DFT results

At the WC level, Ge substituting for Al (next to 3 P and 1 Sb) in Ga2Al2P3Sb (space group P3m1) (25% Ge) (remark: doubtful) shows a total magnetization of the cell of 0.260 μB and a largest on-site spin moment of 0.052 μB.
According to MS-PBEl, a neutral N vacancy (next to 3 Hf and 3 Nb) in Hf3ZrNb2N6 (space group P-6m2) (48-atom cell) has a N(E) within ~0.4 eV of EF of 0.341 states/eV per atom.
According to r2SCAN+SOC, an Au_Pt center in Cu1 Ga2 Pt1 Y1 (space group P4/nmm, No. 129) (1 of 6 replaced) has a N(E) within ~0.4 eV of EF of 0.452 states/eV per atom.
According to r2SCAN, a N_C center (next to 1 Al and 3 W) in Al1 C2 W1 (space group P3m1, No. 156) (1 of 18 replaced) has an a-axis length of 3.299 Å, a c-axis length of 5.328 Å, a ⟨dNN⟩ (dopant site, 4-fold coordination) of 2.023 Å and a lattice volume change on a per-atom basis of -0.460 %.
According to r2SCAN, a Co_Fe center in Al1 C1 Cr1 Fe2 (space group P4/mmm, No. 123) (1 of 12 replaced) has a N(E) within ~0.4 eV of EF of 0.668 states/eV per atom, a spin polarisation of the electronic states near the Fermi level of -44.95 %, a total magnetization of the cell of 31.25 μB and a largest on-site spin moment of 2.112 μB.
At the LDA level, Al3 Ga2 In1 Te6 (space group Cm, No. 8) shows a formation energy of -0.28 eV atom⁻¹.
At the PBEsol level, alpha-elemental chromium shows a N(E) within ~0.4 eV of EF of 0.779 states/eV per atom.
At the BEEF-vdW level, the (110) surface of Ir2Co2NiAl5 (space group P2/m) (7.9 Å film) shows a work function of 4.62 eV.
According to r2SCAN, a V_Zr[0] center in Al2 In1 Zr1 (space group I-4m2, No. 119) (36-atom supercell) has an average nearest-neighbor outward relaxation at the defect site of -0.057 Å and a largest host-atom relaxation distance of 0.170 Å.
According to PET-OMat-S (machine-learned potential), Al2 Co1 Pt1 (space group P21, No. 4) has a Hill shear modulus of 71.14 GPa, a modulus of elasticity (Hill average) of 186.7 GPa, a highest phonon frequency at q = 0 for the cell used in the calculation of 380.3 cm-1, a PtAl–CoAl mixing energy (P213 endmembers as reference) of 5.715 meV per atom, a ν_VRH of 0.312 and a vL (polycrystal) of 5.254 km/s.
According to r2SCAN, Zn-site vanadium (site 2 of 4) in 8H-zinc monosulfide (1 of 24 replaced) (remark: doubtful: the run may have ended in a false, metastable or unconverged electronic or spin state) has a ⟨dNN⟩ (dopant site, 4-fold coordination) of 2.385 Å.
At the LDA level, the (11-20) surface of Pb2Cd2SnSe5 (space group R-3m) (8.4 Å film) (remark: doubtful: it includes the strain energy of another functional's geometry) shows a surface formation energy of 0.54 J/m².